Calculated properties

- TaW [Cmmm, no. 65]: PET-OMAD-S (machine-learned potential) B_0 232 GPa